| crystal | symmetry | functional | result |
|---|---|---|---|
| MgCo4Ga5 intermetallic | P4/mmm | DFT-r2SCAN | intraband plasma frequency 4.01 eV; root-mean-square Fermi velocity 4.56 ×10⁵ m/s; figure of merit ρ0λ 15.2 ×10⁻¹⁶ Ω m²; ħω_p,min 1.82 eV; ħω_p (max) 4.74 eV; ρλ product along the best axis 10.8 ×10⁻¹⁶ Ω m² |
| iron cobalt aluminum silicide (Fe2Co4AlSi) | R-3m | DFT-r2SCAN | intraband plasma frequency 5.35 eV; root-mean-square Fermi velocity 8.74 ×10⁵ m/s; figure of merit ρ0λ 15.5 ×10⁻¹⁶ Ω m²; ħω_p,min 4.80 eV; ħω_p (max) 5.61 eV; ρλ product along the best axis 14.3 ×10⁻¹⁶ Ω m² |
| Er2FeSi2 | C2/m | DFT-r2SCAN | intraband plasma frequency 1.12 eV; root-mean-square Fermi velocity 1.67 ×10⁵ m/s; figure of merit ρ0λ 71.4 ×10⁻¹⁶ Ω m²; ħω_p,min 1.02 eV; ħω_p (max) 1.19 eV; ρλ product along the best axis 61.4 ×10⁻¹⁶ Ω m² |
| NiAu3 intermetallic | I4/mmm | DFT-r2SCAN | intraband plasma frequency 4.82 eV; root-mean-square Fermi velocity 4.90 ×10⁵ m/s; figure of merit ρ0λ 11.3 ×10⁻¹⁶ Ω m²; ħω_p,min 4.58 eV; ħω_p (max) 4.94 eV; ρλ product along the best axis 11.1 ×10⁻¹⁶ Ω m² |
| BaPd2In2 intermetallic | I4/mmm | DFT-r2SCAN | intraband plasma frequency 4.50 eV; root-mean-square Fermi velocity 6.87 ×10⁵ m/s; figure of merit ρ0λ 17.5 ×10⁻¹⁶ Ω m²; ħω_p,min 3.99 eV; ħω_p (max) 4.74 eV; ρλ product along the best axis 15.6 ×10⁻¹⁶ Ω m² |
| B2 ErAu | - | DFT-r2SCAN | intraband plasma frequency 5.84 eV; root-mean-square Fermi velocity 7.95 ×10⁵ m/s; figure of merit ρ0λ 12.0 ×10⁻¹⁶ Ω m² |
| Au3GeP7 | P21/m | DFT-r2SCAN | intraband plasma frequency 1.14 eV; root-mean-square Fermi velocity 3.48 ×10⁵ m/s; figure of merit ρ0λ 143 ×10⁻¹⁶ Ω m²; ħω_p,min 0.77 eV; ħω_p (max) 1.33 eV; ρλ product along the best axis 98.5 ×10⁻¹⁶ Ω m² |
| barium arsenide (Ba5As2) | C2/c | r2SCAN+rVV10 | intraband plasma frequency 0.92 eV; root-mean-square Fermi velocity 1.57 ×10⁵ m/s; figure of merit ρ0λ 102 ×10⁻¹⁶ Ω m²; ħω_p,min 0.73 eV; ħω_p (max) 1.09 eV; ρλ product along the best axis 73.8 ×10⁻¹⁶ Ω m² |